Simulation summary

1. Ge(100)-(2×1), with one I on each dimer atom, etch step (*Ge)2(*GeI)GeI + I(g) → (*Ge)2GeI2 + *GeI• (I• breaking the Ge-Ge dimer bond), 1.28 nm² cell: RPBE//r2SCAN+rVV10 (remark: r2SCAN+rVV10 missed its lab check on barriers; a barrierless path may exist; its electronic state is in doubt; semilocal DFT tends to lower or remove radicals' barriers; the product isn't quite the equation's) reverse activation energy from an intermediate 0.19 eV
2. otherwise clean AlN(10-10), reaction NH3(g) + H* → NH2* + H2(g) (exchange with a surface group; the molecule's H atom bonds to the surface group's H atom, and the rest of the molecule stays on the surface) at a surface Al atom, 1.23 nm² cell: rev-vdW-DF2//r2SCAN+rVV10 (remark: not checked against measurements; a higher saddle may lie on the way; the barrier may be largely the molecule's release from another site; the saddle covers only a later part of the step; the saddle covers only part of the step; the saddle may be that of another motion) Ea,rev (from adsorbed products) 0.04 eV
3. near-interfacial V_O in an amorphous Al2O3/SiO2 bilayer, both layers amorphous, 5.2 Å into the amorphous Al2O3 from interface 1, total charge +2, reaction: H in the O vacancy + H on a nearby anion → the vacancy + H2: HSE06 hybrid DFT (remark: one path at one site in one model; the vacancy has moved by the end; an end point may not be fully relaxed; may include a change elsewhere in the stack; not checked against measurements) reverse activation energy 1.29 eV, reaction energy, ΔE -0.79 eV
4. a Ga dangling bond (backed by two Sb and one O) near the interface of Al2O3 on Ga-terminated GaSb(001), 0.2 Å into the GaSb from interface 1, the upper cation-terminated (001) face of GaSb against Al2O3, total charge +1, reaction: Ga-H + H on an anion → bare Ga + H2: r2SCAN meta-GGA (remark: one path at one site in one model; not checked against measurements) reverse activation energy 0.14 eV